Computed values

When a C atom (in C5H7O2; bonded to 3 H and C; one of 2 alike) of reacted acetylacetone (enol) (split into C5H7O2 (on Al) and H (on O)) on hydroxylated (1-102) surface of α-Al2O3 with OH coverages of 4.1 nm⁻² (terminal) and 4.1 nm⁻² (bridging) (coverage 0.82 per nm²) is calculated with r2SCAN ΔSCF on r2SCAN+rVV10 geometries (remark: other products may be lower), the C 1s BE (vs. E_vac of the adsorbate-free surface, one-point calibration to experiment) is 290.19 eV. We ran r2SCAN ΔSCF on r2SCAN+rVV10 geometries on a C atom (in C2H5OSb; bonded to 2 H, O and C) of the adsorbed product of the step O-Sb(OEt)2* + H → O-Sb(OEt)* + EtOH (earlier: Sb(OEt)3 binds at O-H and loses OEt as EtOH) on OH-terminated α-cristobalite SiO2(101) bearing 4.9 single Si–OH groups per square nanometer (coverage 0.61 per nm²) (remark: its lab check passed, but had no case like this; the product may have lower forms; less sure, as electrons probably drifted into a level that the hole pulls down) and found that its C 1s BE (vs. E_vac of the adsorbate-free surface, one-point calibration to experiment) is 291.46 eV.